Relaxed structures from a DFT study of interstitial Ca at the Lomer edge dislocation in Si (Fd-3m)

They can include metastable forms and reference structures, such as a clean host or a free molecule. Learned potentials proposed many of the starting structures, and made any amorphous part.

The defect in the dipole's cell (CaSi560, charge +1, net moment 1 μB), relaxed in r2SCAN:
561
Lattice="19.118 -19.3038 -1.9265 19.1181 19.3038 1.9234 0 0 15.3992" pbc="T T T"
Si 19.204 -17.247 0.001
Si 21.221 -15.865 -0.002
Si 17.405 -15.827 0.002
Si 15.894 -11.676 0
Si 19.63 -11.737 -0.002
Si 23.468 -11.737 -0.002
Si 12.126 -11.551 0
Si 25.449 -10.378 -0.002
Si 10.193 -10.288 -0.001
Si 14.05 -10.29 -0.001
Si 17.785 -10.316 -0.001
Si 21.553 -10.346 -0.002
Si 8.275 -6.472 -0.001
Si 12.115 -6.471 -0.002
Si 15.825 -6.309 -0.001
Si 19.526 -6.196 -0.002
Si 23.388 -6.174 -0.002
Si 27.332 -6.063 -0.002
Si 31.305 -6.071 -0.003
Si 10.195 -5.237 -0.001
Si 6.493 -5.022 -0.001
Si 13.898 -5.022 -0.001
Si 17.576 -4.814 -0.002
Si 21.389 -4.807 -0.002
Si 33.354 -4.752 -0.003
Si 25.28 -4.75 -0.002
Si 29.33 -4.668 -0.002
Ca 29.29 -1.336 0.007
Si 9.005 -1.245 -0.002
Si 11.385 -1.245 -0.001
Si 5.416 -0.766 -0.001
Si 14.973 -0.765 -0.002
Si 1.55 -0.71 0
Si 18.837 -0.708 -0.002
Si 22.692 -0.674 -0.002
Si 35.928 -0.674 -0.003
Si 26.531 -0.48 -0.002
Si 32.063 -0.499 -0.002
Si 18.858 -18.591 1.925
Si 17.586 -14.476 1.928
Si 21.397 -14.496 1.924
Si 19.538 -13.102 1.924
Si 23.398 -13.138 1.923
Si 15.831 -12.986 1.926
Si 10.194 -9.009 1.924
Si 14.05 -9.007 1.924
Si 17.782 -8.982 1.924
Si 21.55 -8.956 1.923
Si 25.444 -8.946 1.924
Si 29.314 -8.938 1.923
Si 8.262 -7.745 1.924
Si 12.126 -7.745 1.924
Si 15.893 -7.621 1.924
Si 19.627 -7.561 1.923
Si 23.469 -7.573 1.924
Si 27.372 -7.501 1.926
Si 10.195 -3.992 1.924
Si 6.587 -3.722 1.924
Si 13.804 -3.722 1.923
Si 17.382 -3.459 1.923
Si 21.197 -3.439 1.923
Si 25.11 -3.354 1.919
Si 33.518 -3.357 1.92
Si 8.507 -2.477 1.924
Si 11.883 -2.477 1.924
Si 4.992 -2.098 1.925
Si 15.398 -2.097 1.923
Si 19.187 -2.048 1.924
Si 23.029 -2.018 1.927
Si 35.599 -2.02 1.926
Si 7.941 1.893 1.924
Si 12.448 1.893 1.924
Si 3.942 2.021 1.925
Si 16.447 2.022 1.924
Si 20.3 2.057 1.925
Si 24.079 2.123 1.946
Si 34.536 2.122 1.942
Si 10.195 3.108 1.924
Si 6.047 3.341 1.924
Si 14.342 3.342 1.924
Si 18.285 3.44 1.924
Si 22.096 3.48 1.928
Si 25.683 3.74 1.928
Si 32.934 3.74 1.927
Si 29.31 4.006 1.926
Si 8.258 7.477 1.924
Si 12.132 7.477 1.924
Si 16.04 7.565 1.924
Si 19.876 7.567 1.924
Si 23.61 7.628 1.924
Si 27.379 7.751 1.924
Si 10.196 8.917 1.924
Si 14.061 8.924 1.924
Si 17.953 8.958 1.924
Si 21.721 8.988 1.923
Si 25.455 9.013 1.923
Si 23.684 12.994 1.923
Si 16.125 13.126 1.924
Si 19.983 13.106 1.923
Si 18.122 14.495 1.924
Si 21.933 14.488 1.923
Si 29.336 -3.266 2.006
Si 26.949 -1.863 1.952
Si 31.66 -1.892 1.955
Si 27.61 2.502 1.957
Si 31.008 2.5 1.957
Si 19.204 -17.247 3.85
Si 21.22 -15.866 3.848
Si 19.631 -11.736 3.849
Si 23.468 -11.737 3.848
Si 25.449 -10.377 3.85
Si 10.193 -10.288 3.85
Si 14.05 -10.29 3.849
Si 17.785 -10.316 3.849
Si 21.554 -10.345 3.848
Si 8.274 -6.471 3.849
Si 12.115 -6.47 3.848
Si 15.825 -6.308 3.848
Si 19.528 -6.195 3.848
Si 23.391 -6.17 3.848
Si 10.194 -5.237 3.849
Si 6.492 -5.022 3.849
Si 13.898 -5.021 3.849
Si 17.577 -4.814 3.848
Si 21.391 -4.806 3.849
Si 9.005 -1.245 3.849
Si 11.386 -1.245 3.849
Si 5.415 -0.766 3.85
Si 14.974 -0.765 3.848
Si 18.841 -0.707 3.85
Si 7.548 0.544 3.849
Si 12.841 0.544 3.849
Si 16.78 0.67 3.849
Si 20.648 0.714 3.849
Si 10.195 4.568 3.849
Si 6.171 4.738 3.849
Si 14.218 4.738 3.849
Si 18.109 4.808 3.85
Si 8.234 6.031 3.849
Si 12.156 6.031 3.849
Si 16.109 6.165 3.85
Si 27.388 6.478 3.849
Si 31.234 6.48 3.849
Si 17.958 10.346 3.849
Si 21.725 10.321 3.848
Si 25.457 10.295 3.848
Si 19.88 11.741 3.849
Si 23.614 11.682 3.848
Si 22.127 15.843 3.848
Si 18.313 15.863 3.849
Si 20.321 17.252 3.849
Si 17.4 -15.833 3.851
Si 15.895 -11.675 3.851
Si 12.126 -11.551 3.851
Si 27.329 -6.063 3.855
Si 31.3 -6.067 3.856
Si 25.282 -4.743 3.852
Si 29.318 -4.655 3.925
Si 33.347 -4.745 3.854
Si 1.547 -0.709 3.851
Si 22.706 -0.665 3.853
Si 35.916 -0.665 3.851
Si 26.62 -0.517 3.87
Si 31.99 -0.527 3.868
Si 3.609 0.668 3.85
Si 24.5 0.782 3.865
Si 34.118 0.778 3.86
Si 28.118 1.237 3.854
Si 30.5 1.235 3.855
Si 21.915 4.83 3.854
Si 25.601 5.034 3.856
Si 33.02 5.035 3.855
Si 29.311 5.248 3.854
Si 19.966 6.204 3.85
Si 23.672 6.318 3.85
Si 14.067 10.353 3.852
Si 16.04 11.729 3.851
Si 12.142 11.798 3.854
Si 18.854 -18.592 5.773
Si 17.586 -14.477 5.773
Si 21.397 -14.496 5.772
Si 19.537 -13.102 5.773
Si 23.397 -13.139 5.772
Si 15.827 -12.991 5.773
Si 10.194 -9.008 5.774
Si 14.05 -9.006 5.773
Si 17.783 -8.981 5.773
Si 21.551 -8.954 5.772
Si 25.443 -8.944 5.775
Si 29.313 -8.935 5.773
Si 8.262 -7.744 5.774
Si 12.126 -7.744 5.773
Si 15.894 -7.62 5.773
Si 19.627 -7.56 5.773
Si 23.469 -7.571 5.774
Si 27.37 -7.499 5.782
Si 10.195 -3.992 5.774
Si 6.585 -3.722 5.774
Si 13.805 -3.721 5.773
Si 17.388 -3.458 5.773
Si 21.211 -3.436 5.773
Si 25.154 -3.343 5.774
Si 33.471 -3.342 5.775
Si 29.311 -3.105 5.781
Si 8.506 -2.477 5.773
Si 11.883 -2.478 5.774
Si 4.989 -2.098 5.774
Si 15.401 -2.097 5.773
Si 19.195 -2.05 5.774
Si 23.049 -2.019 5.775
Si 35.576 -2.02 5.774
Si 27.044 -1.892 5.774
Si 31.576 -1.897 5.776
Si 7.941 1.893 5.774
Si 12.448 1.893 5.774
Si 3.942 2.021 5.775
Si 16.447 2.022 5.774
Si 20.301 2.057 5.774
Si 24.082 2.114 5.783
Si 34.533 2.112 5.779
Si 27.618 2.481 5.774
Si 31.002 2.479 5.775
Si 10.195 3.107 5.774
Si 6.047 3.341 5.774
Si 14.342 3.341 5.774
Si 18.287 3.438 5.774
Si 22.101 3.475 5.778
Si 25.693 3.723 5.774
Si 32.926 3.724 5.773
Si 29.311 3.991 5.772
Si 8.258 7.478 5.774
Si 12.132 7.477 5.774
Si 16.04 7.565 5.776
Si 19.874 7.57 5.774
Si 23.61 7.628 5.775
Si 27.38 7.751 5.775
Si 10.195 8.919 5.775
Si 14.061 8.924 5.777
Si 17.952 8.959 5.774
Si 21.72 8.988 5.774
Si 25.455 9.013 5.773
Si 23.683 12.995 5.772
Si 16.119 13.131 5.775
Si 19.98 13.108 5.774
Si 18.118 14.496 5.775
Si 21.931 14.488 5.773
Si 19.204 -17.247 7.696
Si 21.22 -15.867 7.697
Si 17.4 -15.834 7.694
Si 15.894 -11.676 7.696
Si 19.631 -11.735 7.697
Si 23.467 -11.738 7.697
Si 12.126 -11.551 7.695
Si 25.447 -10.38 7.697
Si 10.193 -10.288 7.697
Si 14.05 -10.29 7.697
Si 17.785 -10.316 7.697
Si 21.554 -10.344 7.697
Si 8.274 -6.471 7.699
Si 12.115 -6.47 7.698
Si 15.826 -6.308 7.698
Si 19.529 -6.194 7.698
Si 23.393 -6.168 7.697
Si 27.345 -6.038 7.697
Si 31.279 -6.04 7.697
Si 10.194 -5.237 7.699
Si 6.491 -5.022 7.699
Si 13.898 -5.021 7.698
Si 17.578 -4.814 7.698
Si 21.393 -4.806 7.698
Si 25.285 -4.743 7.697
Si 33.34 -4.744 7.697
Si 29.313 -4.579 7.697
Si 9.004 -1.245 7.698
Si 11.386 -1.245 7.699
Si 5.414 -0.766 7.699
Si 14.976 -0.765 7.698
Si 1.544 -0.709 7.699
Si 18.845 -0.707 7.698
Si 22.714 -0.665 7.698
Si 35.909 -0.664 7.696
Si 26.652 -0.538 7.697
Si 31.966 -0.54 7.697
Si 7.548 0.544 7.699
Si 12.842 0.544 7.698
Si 3.607 0.668 7.699
Si 16.782 0.67 7.698
Si 20.653 0.713 7.697
Si 24.517 0.772 7.697
Si 34.103 0.77 7.696
Si 28.119 1.243 7.696
Si 30.501 1.243 7.697
Si 10.195 4.567 7.699
Si 6.171 4.738 7.699
Si 14.218 4.738 7.699
Si 18.11 4.807 7.698
Si 21.914 4.83 7.698
Si 25.605 5.027 7.697
Si 33.016 5.026 7.696
Si 29.312 5.238 7.697
Si 8.234 6.03 7.699
Si 12.156 6.03 7.699
Si 16.11 6.163 7.699
Si 19.966 6.205 7.698
Si 23.676 6.313 7.697
Si 27.39 6.473 7.697
Si 31.232 6.474 7.696
Si 17.956 10.348 7.699
Si 21.723 10.323 7.698
Si 25.457 10.297 7.697
Si 14.066 10.356 7.703
Si 16.039 11.731 7.701
Si 19.879 11.743 7.699
Si 23.613 11.683 7.697
Si 12.141 11.802 7.709
Si 22.121 15.844 7.698
Si 18.297 15.867 7.699
Si 20.313 17.251 7.698
Si 18.858 -18.591 9.621
Si 17.586 -14.476 9.617
Si 21.396 -14.497 9.621
Si 19.538 -13.102 9.621
Si 23.397 -13.139 9.622
Si 15.831 -12.986 9.621
Si 10.194 -9.009 9.623
Si 14.05 -9.007 9.622
Si 17.782 -8.982 9.622
Si 21.55 -8.955 9.622
Si 25.443 -8.944 9.619
Si 29.313 -8.935 9.621
Si 8.262 -7.745 9.623
Si 12.126 -7.745 9.623
Si 15.893 -7.621 9.623
Si 19.627 -7.561 9.622
Si 23.469 -7.571 9.621
Si 27.37 -7.499 9.613
Si 10.195 -3.992 9.623
Si 6.585 -3.722 9.624
Si 13.806 -3.721 9.623
Si 17.388 -3.458 9.622
Si 21.211 -3.436 9.622
Si 25.153 -3.342 9.62
Si 33.471 -3.342 9.619
Si 29.31 -3.104 9.613
Si 8.506 -2.477 9.623
Si 11.883 -2.478 9.624
Si 4.989 -2.098 9.624
Si 15.401 -2.097 9.623
Si 19.195 -2.05 9.622
Si 23.049 -2.018 9.621
Si 35.575 -2.02 9.619
Si 27.044 -1.892 9.619
Si 31.575 -1.897 9.618
Si 7.941 1.893 9.623
Si 12.449 1.893 9.623
Si 3.942 2.021 9.623
Si 16.447 2.022 9.622
Si 20.302 2.056 9.621
Si 24.083 2.114 9.612
Si 34.533 2.111 9.613
Si 27.617 2.481 9.618
Si 31.002 2.48 9.619
Si 10.195 3.107 9.623
Si 6.047 3.341 9.623
Si 14.342 3.341 9.623
Si 18.288 3.437 9.622
Si 22.101 3.474 9.617
Si 25.693 3.723 9.62
Si 32.925 3.724 9.621
Si 29.31 3.991 9.621
Si 8.258 7.477 9.624
Si 12.132 7.477 9.624
Si 16.041 7.563 9.623
Si 19.874 7.57 9.622
Si 23.61 7.628 9.619
Si 27.38 7.751 9.619
Si 10.195 8.918 9.624
Si 14.063 8.921 9.624
Si 17.951 8.959 9.623
Si 21.72 8.988 9.621
Si 25.455 9.013 9.621
Si 23.682 12.995 9.622
Si 16.114 13.135 9.624
Si 19.978 13.109 9.623
Si 18.114 14.497 9.623
Si 21.93 14.488 9.623
Si 19.204 -17.247 11.545
Si 21.22 -15.865 11.547
Si 17.405 -15.827 11.543
Si 15.894 -11.676 11.547
Si 19.629 -11.737 11.547
Si 23.468 -11.737 11.546
Si 12.126 -11.551 11.547
Si 25.449 -10.378 11.545
Si 10.193 -10.288 11.548
Si 14.05 -10.29 11.547
Si 17.785 -10.316 11.547
Si 21.553 -10.346 11.546
Si 8.274 -6.471 11.548
Si 12.115 -6.47 11.548
Si 15.825 -6.309 11.548
Si 19.528 -6.195 11.547
Si 23.391 -6.17 11.547
Si 27.329 -6.063 11.54
Si 31.299 -6.066 11.539
Si 10.194 -5.237 11.548
Si 6.492 -5.022 11.548
Si 13.898 -5.022 11.548
Si 17.577 -4.814 11.547
Si 21.391 -4.807 11.546
Si 25.281 -4.743 11.542
Si 29.317 -4.652 11.471
Si 33.346 -4.744 11.541
Si 9.005 -1.245 11.548
Si 11.386 -1.245 11.548
Si 5.415 -0.766 11.549
Si 14.975 -0.765 11.547
Si 1.547 -0.709 11.548
Si 18.841 -0.707 11.546
Si 22.706 -0.665 11.543
Si 35.916 -0.665 11.541
Si 26.622 -0.517 11.525
Si 31.988 -0.527 11.526
Si 7.548 0.544 11.548
Si 12.842 0.544 11.548
Si 3.609 0.668 11.548
Si 16.78 0.67 11.546
Si 20.649 0.713 11.546
Si 24.501 0.782 11.53
Si 34.117 0.777 11.533
Si 28.117 1.238 11.538
Si 30.5 1.236 11.539
Si 10.195 4.567 11.548
Si 6.171 4.738 11.548
Si 14.218 4.738 11.548
Si 18.11 4.806 11.546
Si 21.915 4.83 11.54
Si 25.601 5.034 11.538
Si 33.019 5.034 11.539
Si 29.311 5.248 11.539
Si 8.234 6.03 11.548
Si 12.156 6.03 11.548
Si 16.11 6.163 11.547
Si 19.966 6.204 11.545
Si 23.672 6.318 11.544
Si 27.388 6.478 11.545
Si 31.234 6.479 11.544
Si 17.957 10.348 11.548
Si 21.724 10.322 11.546
Si 25.457 10.296 11.546
Si 14.066 10.356 11.545
Si 16.039 11.731 11.547
Si 19.88 11.742 11.547
Si 23.613 11.682 11.547
Si 12.14 11.802 11.539
Si 22.121 15.844 11.547
Si 18.297 15.867 11.547
Si 20.312 17.251 11.547
Si 29.329 -3.261 13.391
Si 26.956 -1.866 13.442
Si 31.654 -1.89 13.44
Si 24.078 2.124 13.448
Si 34.536 2.122 13.449
Si 27.609 2.503 13.436
Si 31.008 2.5 13.438
Si 18.863 -18.587 13.473
Si 17.584 -14.477 13.472
Si 21.396 -14.496 13.472
Si 19.536 -13.102 13.472
Si 23.397 -13.138 13.471
Si 15.83 -12.986 13.473
Si 10.194 -9.009 13.473
Si 14.05 -9.007 13.473
Si 17.782 -8.982 13.472
Si 21.55 -8.956 13.472
Si 25.444 -8.946 13.471
Si 29.314 -8.938 13.472
Si 8.262 -7.745 13.473
Si 12.126 -7.745 13.473
Si 15.894 -7.62 13.473
Si 19.627 -7.561 13.472
Si 23.469 -7.573 13.471
Si 27.372 -7.501 13.469
Si 10.195 -3.992 13.473
Si 6.587 -3.722 13.473
Si 13.804 -3.722 13.473
Si 17.383 -3.459 13.472
Si 21.198 -3.439 13.471
Si 25.114 -3.354 13.475
Si 33.514 -3.356 13.474
Si 8.507 -2.477 13.473
Si 11.883 -2.478 13.473
Si 4.992 -2.098 13.474
Si 15.398 -2.097 13.472
Si 19.188 -2.049 13.471
Si 23.031 -2.018 13.469
Si 35.597 -2.019 13.467
Si 7.941 1.893 13.473
Si 12.448 1.893 13.473
Si 3.942 2.021 13.473
Si 16.447 2.022 13.472
Si 20.3 2.057 13.47
Si 10.195 3.107 13.473
Si 6.047 3.341 13.473
Si 14.342 3.341 13.473
Si 18.286 3.439 13.472
Si 22.095 3.481 13.466
Si 25.682 3.74 13.466
Si 32.933 3.74 13.467
Si 29.309 4.006 13.468
Si 8.258 7.477 13.473
Si 12.132 7.477 13.473
Si 16.04 7.564 13.471
Si 19.876 7.567 13.471
Si 23.61 7.628 13.47
Si 27.379 7.751 13.471
Si 10.195 8.919 13.472
Si 14.061 8.923 13.47
Si 17.953 8.957 13.472
Si 21.721 8.987 13.471
Si 25.455 9.013 13.472
Si 23.683 12.994 13.472
Si 16.118 13.132 13.473
Si 19.98 13.108 13.472
Si 18.118 14.496 13.471
Si 21.931 14.488 13.472
Si 7.548 0.544 15.398
Si 12.841 0.545 15.398
Si 3.61 0.669 15.399
Si 16.779 0.671 15.397
Si 20.642 0.717 15.397
Si 24.444 0.823 15.396
Si 34.168 0.816 15.395
Si 28.065 1.329 15.396
Si 30.546 1.325 15.397
Si 10.195 4.568 15.398
Si 6.171 4.738 15.398
Si 14.218 4.738 15.398
Si 18.109 4.807 15.397
Si 21.919 4.827 15.397
Si 25.602 5.033 15.397
Si 33.018 5.034 15.396
Si 29.311 5.246 15.397
Si 8.233 6.031 15.398
Si 12.156 6.031 15.398
Si 16.109 6.165 15.398
Si 19.968 6.203 15.397
Si 23.673 6.318 15.397
Si 27.388 6.478 15.397
Si 31.233 6.48 15.396
Si 17.958 10.346 15.397
Si 21.725 10.321 15.397
Si 25.457 10.296 15.397
Si 14.067 10.353 15.396
Si 16.04 11.728 15.396
Si 19.88 11.741 15.397
Si 23.613 11.682 15.396
Si 12.142 11.798 15.394
Si 22.126 15.843 15.397
Si 18.312 15.863 15.397
Si 20.321 17.252 15.396
